Simulation summary

- KAg2 (P63/mmc), (10-10) surface, 14.9 Å film: r²SCAN+D3(BJ)-ATM DOS within ~0.2 eV of EF 0.299 states/eV per atom
- Fe3Co2Pd intermetallic (P4/mmm, #123): r²SCAN+rVV10 DOS within ~0.2 eV of EF 0.426 states/eV per atom, spin polarisation near the Fermi level -43.07 %, largest local spin magnetic moment μ_spin 3.199 μB
- CaScSe2 (calcium scandium selenide) (R-3m, #166): mBEEF DOS within ~0.2 eV of EF 0.491 states/eV per atom, mean Fermi velocity ⟨vF⟩ 4.549 10⁵ m/s
- Sc3Te2Se2 (C2/m, #12): r2SCAN meta-GGA DOS within ~0.2 eV of EF 0.340 states/eV per atom
- NbRhAl2 intermetallic (P4/mmm, #123), (110) surface, d_slab = 10.4 Å: r2SCAN meta-GGA DOS within ~0.2 eV of EF 0.529 states/eV per atom
- Ru2CoNiAl4 intermetallic (I4/mmm, #139): TM DOS within ~0.2 eV of EF 0.489 states/eV per atom
- La3Pt2In3 intermetallic (P-62m, #189): HSE06 hybrid DFT DOS within ~0.2 eV of EF 0.575 states/eV per atom
- Al2Cu (P21/m), (010) surface, 7.0 Å film: r²SCAN+D4 (remark: doubtful) DOS within ~0.2 eV of EF 0.289 states/eV per atom
- Y5ScAl4 intermetallic (P4/mmm, #123), (110) surface, d_slab = 5.0 Å: HSE12 (remark: doubtful) DOS within ~0.2 eV of EF 0.540 states/eV per atom
- Ta3MoSi2 (tantalum molybdenum silicide) (Fmm2, #42), (110) surface, d_slab = 8.7 Å: vdW-DF3-opt2 DOS within ~0.2 eV of EF 0.722 states/eV per atom
- Zr3RuO (zirconium ruthenium oxide) (Cmcm, #63), (110) surface, d_slab = 12.6 Å: DFT (PBEsol) DOS within ~0.2 eV of EF 0.786 states/eV per atom
- Pd8Al2Sb (palladium aluminum antimonide) (C2/m, #12), (100) surface, d_slab = 6.6 Å: HSE06 hybrid DFT DOS within ~0.2 eV of EF 0.306 states/eV per atom
- ordered Hf0.5Zr0.25Ti0.25N (C2/m, #12), (010) surface, d_slab = 6.3 Å: DFT (PBEsol) DOS within ~0.2 eV of EF 0.469 states/eV per atom
- La3GeS2 (Immm, #71), (001) surface, d_slab = 12.5 Å: r²SCAN+SOC DOS within ~0.2 eV of EF 0.345 states/eV per atom
- Sr2Ga3 intermetallic (Cmcm, #63), (001) surface, d_slab = 8.6 Å: DFT-LDA DOS within ~0.2 eV of EF 0.716 states/eV per atom
- Ca2In2Bi3 intermetallic (C2/m, #12), (110) surface, d_slab = 8.7 Å: optB88-vdW DOS within ~0.2 eV of EF 0.601 states/eV per atom
- Co2AgAl3 intermetallic (P4/mmm, #123), (110) surface, d_slab = 4.0 Å: DFT-LDA DOS within ~0.2 eV of EF 0.935 states/eV per atom, spin polarisation near the Fermi level -53.49 %, largest local spin magnetic moment μ_spin 0.701 μB
- MnIr2Al4 intermetallic (R-3m, #166), (0001) surface, d_slab = 13.4 Å: optB88-vdW DOS within ~0.2 eV of EF 0.477 states/eV per atom, spin polarisation near the Fermi level -43.33 %, largest local spin magnetic moment μ_spin 2.976 μB
- MgZr2Pt intermetallic, thin film exposing the (110) face, thickness ≈ 12 Å, In substituted for the outermost Mg: HSE06 hybrid DFT DOS within ~0.2 eV of EF 0.496 states/eV per atom
- TaNbPd intermetallic (P4/nmm, #129), (100) surface, d_slab = 4.9 Å: HSE06 hybrid DFT DOS within ~0.2 eV of EF 0.750 states/eV per atom
- Sc2NS (P6_3/mmc, #194), (11-20) surface, d_slab = 5.0 Å: r2SCAN meta-GGA DOS within ~0.2 eV of EF 0.765 states/eV per atom
- Mg5La2Y intermetallic (I4/mmm, #139), (110) surface, d_slab = 7.7 Å: r2SCAN meta-GGA DOS within ~0.2 eV of EF 1.104 states/eV per atom
- Zr2TaSnSe8 (zirconium tantalum tin selenide) (Pm, #6), 2D sheet, 1 monolayer: r²SCAN+D3(BJ)-ATM DOS within ~0.2 eV of EF 0.250 states/eV per atom
- Ta2WC3 (tantalum tungsten carbide) (I4/mmm, #139): HSE03 DOS within ~0.2 eV of EF 0.334 states/eV per atom